DFT results

Within r²SCAN, ZnGa₆Al (space group C2/m, monoclinic) is found to have a density of states at the Fermi level of 0.33 per eV per atom.
Cu7Al3 (space group C2/m) was studied in r²SCAN, where its plasma frequency equals 7.94 eV, its √⟨v_F²⟩ equals 10.8 ×10⁵ m/s, its product of electrical resistivity ρ and carrier mean free path λ equals 8.69 ×10⁻¹⁶ Ω m², its lowest plasma frequency ωp equals 7.49 eV, its maximum Drude plasma frequency equals 8.19 eV and its product of bulk resistivity and mean free path (ρ0λ) along the optimal axis equals 8.14 ×10⁻¹⁶ Ω m².
CsNaHgSe (space group P4/nmm) was studied in r2SCAN+rVV10, where its electron eff. mass (ab plane) equals 0.24 mₑ and its electron effective mass along the c axis equals 0.76 mₑ.
Y2Pt3Ga9 (space group C2/c) was studied in r²SCAN, where its electric field gradient (EFG) Vzz at yttrium nuclei equals 0.58 ×10²¹ V/m² and its asymmetry parameter of the electric field gradient at Y equals 0.23.